Mo(110) (clean surface), ordered monolayer of the carboxylic acid C11H5F17O2 (R-COOH → RCOO* + ½ H2, R = 1H,1H,2H,2H-perfluorodecyl), surface density 2.38 molecules per nm², 1 in each cell | optB88-vdW on rev-vdW-DF2 geometries (remark: not checked against measurements; a carboxylate has bent over, and binds through its carbon too) | reaction energy per molecule (from the uncoated surface and the gas, negative if favourable) -3.47 eV
benzaldehyde adsorbed on Si(100)-(2×1), with one H on each dimer atom, coverage 0.85 per nm², intact | HSE06-D3//r2SCAN+rVV10 (remark: not checked against measurements; at best metastable, as a reacted form is lower in r2SCAN+rVV10) | adsorption energy (negative if bound) -0.48 eV
Cr adatom on free-standing 1L 1H-TaS2 with one top-face S atom exchanged for O | RPBE on rev-vdW-DF2 geometries (remark: not checked against measurements) | barrier to pass through the sheet from where it lands (from above) 2.75 eV | barrier to pass through the sheet from where it lands (from below) 2.80 eV
C_O defect in a free-standing BiOCl monolayer | dielectric-dependent range-separated hybrid r2SCAN (remark: such values missed their lab check) | transition level above valence band (+2/-2) 2.71 eV | transition level below conduction band (+2/-2) 2.22 eV | transition level relative to the vacuum level (+2/-2) -6.10 eV
wurtzite InN (P63mc), interstitial Ti | r2SCAN with HSE06 band edges + a hydrogenic model with r2SCAN's band mass (remark: an unsure finite-size correction; a lower state may be missing; less sure for a partly filled d or f shell; this method missed its lab check) | transition level above valence band (+4/+3) 0.59 eV | transition level below conduction band (+4/+3) 0.09 eV | transition level above valence band (+3/+2) 0.63 eV | transition level below conduction band (+3/+2) 0.05 eV | transition level above valence band (+2/+1) 0.66 eV | transition level below conduction band (+2/+1) 0.02 eV
short-circuited Pd(111)/wurtzite AlN(0001)/Pd(111) capacitor, 8 cation layers thick, fcc Pd strained to match the film, abrupt interfaces, single domain, layers numbered along the polarization direction | r2SCAN+rVV10 (remark: not checked against measurements) | density of states at the Fermi level in cation plane 7 0.0052 per eV per cation | density of states at the Fermi level in cation plane 8 0.010 per eV per cation
clean RuAl(110) surface, surface Ru atom (bonded to 6 Al and 4 Ru, and to O of the adsorbate; level with the adsorbate-free surface's top heavy atom) beside intact adsorbed Si(OEt)4, adsorbed at an areal density of 1.00/nm² | r2SCAN ΔSCF on r2SCAN+rVV10 geometries (remark: its lab check passed, but had no case like this; its calibration, in a metal, may not carry over; at best metastable, as a reacted form is lower) | core-level Ru 3d5/2 binding energy (from the Fermi level, calibrated to one measured line) 278.71 eV
gaseous Ta(NtBu)(NEt2)3, name: (tert-butylimido)tris(diethylamido)tantalum (TBTDET) | ωB97M-V//ωB97X-D3(BJ) (remark: not checked against measurements) | vertical ionization energy 7.31 eV | adiabatic ionization energy 6.90 eV
AlN (P63mc), periodically ordered alloy containing 1 Si_N per 8 N lattice sites, wurtzite, charge-neutral Al8N7Si supercell, space group P3m1, uniaxial tension along [0001], other stress components relaxed | RPBE | true tensile stress (at 10.6% tensile strain) 21.0 GPa
oxidation of the Si–H bond in the silicon cluster model Si(SiH3)3–H by aqueous H2O2, stepwise oxidation mechanism, 3 additional explicit waters, etchant concentration 1 mol/L | DLPNO-CCSD(T)/CBS//B3LYP-D4 plus ωB97M-V/SMD solvation (remark: this method missed its lab check) | Gibbs energy of the reactant complex relative to the separated reactants (25 °C) 32.9 kJ/mol | Gibbs energy of the first transition state relative to the separated reactants (Si-O forms and 2 H transfers, 25 °C) 131.9 kJ/mol | Gibbs energy of the intermediate relative to the separated reactants (adduct, 25 °C) 130.3 kJ/mol | Gibbs energy of the second transition state relative to the separated reactants (H-O forms, Si-H breaks and O-O breaks, 25 °C) 156.3 kJ/mol | Gibbs energy of the product complex relative to the separated reactants (25 °C) -382.5 kJ/mol
α-quartz SiO2, arsenic replacing oxygen, charge -1, atom: Si with 3 O at 1.64 to 1.66 Å and 1 As at 2.19 Å, 2.2 Å from the defect | DFT-r2SCAN | Bader charge of Si (ground state) 2.81 e | change in the Bader charge of Si (from the perfect crystal) -0.42 e
amorphous Ga-Zn oxide (Ga:Zn = 1:2), O atom (bonded to 1 Ga and 2 Zn; 3.02 Å from the defect) at interstitial H (charge -1; as H on metal; nearest metals Ga at 1.5 Å, Zn at 2.2 Å, Zn at 2.3 Å, Zn at 2.9 Å and Zn at 3.4 Å) | HSE06 on r2SCAN geometries (remark: such values missed their lab check; a learned potential made the glass; usually not the lowest form at this charge) | quadrupole coupling C_Q of ¹⁷O -3.70 MHz
amorphous gallium zinc oxide with an atomic Ga:Zn ratio of 5:1, O atom (neighbours Ga at 1.90 Å (which has 4 O), Ga at 1.92 Å (4 O), Zn at 2.01 Å (4 O); 2.64 Å from the defect) at an O vacancy (charge +1; the missing O was bonded to 3 Ga; nearest metals Ga at 1.7 Å, Ga at 1.7 Å, Ga at 1.9 Å, Ga at 3.2 Å and Zn at 3.3 Å) | LAK on r2SCAN geometries (remark: a learned potential made the glass; this form is never the stable one in HSE06) | net s spin on the atom (in its PAW sphere) 0.019 electrons | net p spin on the atom (in its PAW sphere) 0.084 electrons
rhombohedral YOF (R-3m), copper interstitial | DD-RSH-CAM (remark: a lower state may be missing; a further charge may be stable; this method missed its lab check) | lowest stable charge -1 e
hexagonal TaN (P-6m2), free-standing wire, 0.99 nm across and running along [10-10],, 36 atoms/cell, cell formula Ta18N18 | RPBE on rescaled r2SCAN geometries (remark: this method missed its lab check on elements' work functions) | work function 4.00 eV
molecular O2 at an interstitial site in a-InGaZnO4 generated with a cooling rate of 270 K/ps, next to a void, where at charge 0 it settles as molecular O2 in the triplet state, both O atoms lacking bonds to metal cations | DFT-HSE06 (remark: a learned potential made the glass; not checked against measurements, and a related check on crystals missed; one site in one model; includes a lasting rearrangement of the glass) | effective correlation energy U 0.20 eV
bare monoclinic HfO2(001), ordered monolayer of the carboxylic acid C12H24O2 (R-COOH → RCOO* + H*, R = undecyl, H* on a surface anion) | BEEF-vdW on rev-vdW-DF2 geometries (remark: this kind of calculation missed its lab check; at one density or more, includes a rearrangement of the surface) | packing density with the lowest energy per molecule (out of 2.53 and 3.79) 2.53 molecules/nm²
Mo at the Rh(111)/β-Si3N4(0001) coincidence interface, solute coverage 1 atom per 1.56 nm², 25:3 coincidence cell, 30° rotation, Si3N4 strained 2% and 2% | RPBE (remark: the same calculation in r2SCAN missed its lab check; an idealized interface, with no sites tried inside the Si3N4) | Rice-Wang change in the work of separation per solute atom (negative if embrittling) (solute on the Rh fracture surface) -0.12 eV
near-interface V_N, SiO2 on the polar faces of Al0.25Ga0.75N, 1.3 Å into the Al0.25Ga0.75N from interface 1, the metal face, (0001), of Al0.25Ga0.75N against SiO2, total charge +1, reaction: the N vacancy + H2 → 2 H on its cations | HSE06 + transition-state theory with a kT/h prefactor (remark: one path at one site in one model; not checked against measurements) | log10 of the zero-point-corrected forward rate per second (at 125 °C) -2.1 | log10 of the zero-point-corrected forward rate per second (at 400 °C) 4.3 | log10 of the zero-point-corrected reverse rate per second (at 125 °C) -7.7 | log10 of the zero-point-corrected reverse rate per second (at 400 °C) 1.0
clean C54-TiSi2(001) slab, N atom (bonded to 2 C and Hf) of intact adsorbed HfCp(NMe2)3, adsorbed at an areal density of 0.64/nm² | r2SCAN+rVV10 (remark: the thin slab distorts; the surface is metastable, as it has a lower form; partly dissociated, with a bond stretched by over 18%) | bond length N-C 1.45 Å | bond length N-Hf 2.10 Å | height above the adsorbate-free surface's top heavy atom 4.5 Å
a-Si3N4 slab terminated by NH2 (4.3 nm⁻²) and NH (4.3 nm⁻²), 1,3-diisopropylimidazol-2-ylidene adsorbed, 2.33 nm² supercell | transition-state theory on ωB97M-V//r2SCAN+rVV10 (remark: not checked against measurements; one patch of a glass that a learned potential made; the slab has a lower form) | Arrhenius activation energy of molecular desorption (250 °C) 1.05 eV | log10 of the rate constant of molecular desorption in s⁻¹ (150 °C) 5.1 | log10 of the rate constant of molecular desorption in s⁻¹ (250 °C) 7.5 | log10 of the rate constant of molecular desorption in s⁻¹ (350 °C) 9.1 | log10 of the rate constant of molecular desorption in s⁻¹ (450 °C) 10.2
amorphous indium zinc oxide with an atomic In:Zn ratio of 1:1, O atom (neighbours Zn at 1.92 Å (which has 4 O), Zn at 2.02 Å (4 O), In at 2.13 Å (6 O), Zn at 2.45 Å (5 O); 2.28 Å from the defect) at an O vacancy (charge 0; the missing O was bonded to 1 In and 3 Zn; nearest metals In at 1.5 Å, Zn at 1.7 Å, Zn at 2.4 Å, Zn at 2.4 Å and In at 3.4 Å) | HSE06 ΔSCF on r2SCAN geometries (remark: not checked against measurements; a learned potential made the glass) | core-level O 1s binding-energy shift (relative to its element's mean in the defect-free film) -0.48 eV
gas-phase dissociative electron attachment e⁻ + ZrCpCl → ZrCl + Cp⁻ | r2SCAN-D4//ωB97X-D3(BJ) (remark: not checked against measurements; a ground state's spin is unsure) | thermochemical threshold energy at 0 K 3.06 eV
amorphous In-Ga-Zn-O (In:Ga:Zn = 2:3:1), hydroxyl's O at interstitial H (charge -1; with two electrons trapped on metals) | r2SCAN ΔSCF (remark: a learned potential made the glass; some sites may ionize in a larger cell; some sites include a lasting rearrangement of the glass; most sites are probably less stable than at charge +1) | scatter (1σ) of the core-level O 1s binding-energy shift (over 8 sites) 0.36 eV
amorphous In-Ga-Zn-O (In:Ga:Zn = 4:1:1), H atom (neighbours In at 1.81 Å (which has 4 O), In at 2.02 Å (5 O), In at 2.40 Å (5 O); nearest O at 2.42 and 2.56 Å) at interstitial H (charge -1; as H on metal; nearest metals In at 1.8 Å, In at 2.0 Å, In at 2.4 Å, In at 3.2 Å and In at 3.6 Å) | HSE06 on r2SCAN geometries (remark: such values missed their lab check, which had only other elements; a learned potential made the glass; the structure isn't a minimum in HSE06; usually not the lowest form at this charge; includes a lasting rearrangement of the glass) | quadrupole coupling C_Q of ²H 0.066 MHz | field-gradient asymmetry η 0.33
amorphous MoO3, OH coverage 4.1 nm⁻² (native MoOx model), reaction C3H9OSi* + H2O → C3H10OSi + OH* at a full inhibitor layer of (dimethylamino)trimethylsilane (bound by SiMe3(NMe2) + H* → SiC3H9* + C2H7N; 2.7 per nm²), 1.46 nm² supercell | optB88-vdW//r2SCAN+rVV10 (remark: r2SCAN+rVV10 missed its lab check on layers' densities and losses; one patch of a glass that a learned potential made) | reaction energy (from the separated reactants to the adsorbed products) -0.09 eV | reaction energy (from the separated reactants to the separated products) 0.85 eV | desorption energy of the gaseous product 0.94 eV
gaseous Mo(C2H4)(CO)2, name: dicarbonyl(ethylene)molybdenum | ωB97M-V//ωB97X-D3(BJ) | change in the anion's energy on relaxing from the neutral's geometry -0.05 eV
Ge–Si bond cleavage in Ge(OH)2F-SiH3 (a cluster model of SiGe) by HF in aqueous solution, 3 additional explicit water molecules, 1 M etchant, associative mechanism | ωB97M-V/C-PCM//B3LYP-D4 (remark: this method missed its lab check) | Gibbs energy of the reactant complex relative to the separated reactants (25 °C) 21.3 kJ/mol | Gibbs energy of the first transition state relative to the separated reactants (Ge-F forms and 2 H transfers, 25 °C) 26.0 kJ/mol | Gibbs energy of the intermediate relative to the separated reactants (adduct, 25 °C) 23.1 kJ/mol | Gibbs energy of the second transition state relative to the separated reactants (Ge-Si breaks and H transfer, 25 °C) 193.1 kJ/mol | Gibbs energy of the product complex relative to the separated reactants (25 °C) 8.3 kJ/mol
Si DB with Si_2O backbonding near the interface of HfO2/SiO2/Si(001), 0.5 Å into the Si from interface 4, the lower (001) face of Si against SiO2, total charge 0, reaction: Si-H + H′2 → Si-H′ + HH′ | r2SCAN+rVV10 + transition-state theory with a kT/h prefactor (remark: one path at one site in one model; the same calculation in HSE06 missed its lab check) | log10 of the zero-point-corrected reverse rate per second (at 125 °C) -15.8 | log10 of the zero-point-corrected reverse rate per second (at 400 °C) -3.9
Al interstitial in a-La2Si2O7, defect charge +1, ensemble average over cells | RPA on r2SCAN's orbitals (remark: not checked against measurements; a learned potential made the glass; a saddle is unconfirmed; a lower path may be missing; from 1 of 2 cells) | change from r2SCAN in the barrier to migrate 10 Å from its lowest site 0.26 eV
platinum substituting for a single nickel atom 0.7 Å beneath the nickel-terminated (100) surface of delta-Ni2Si, lattice constants ordered b < a < c | rev-vdW-DF2 | height of Pt above the clean surface's top atoms -0.47 Å | displacement of Pt from the lattice site 0.20 Å | distance from Pt to the nearest Si 2.34 Å | distance from Pt to the nearest Ni 2.62 Å | Bader charge of Pt -1.26 e | largest displacement of a host atom 0.21 Å
reactant complex of the gas-phase protolysis Rh(Me-amd)(CO)2 + HI → RhI(CO)2 + HMe-amd, singlet; HMe-amd: N,N'-dimethylacetamidine, Me-amd: N,N'-dimethylacetamidinate | ωB97X-D3(BJ) | H-N distance (bond that the reaction forms) 2.83 Å | H-N Mayer bond order (bond that the reaction forms) 0.00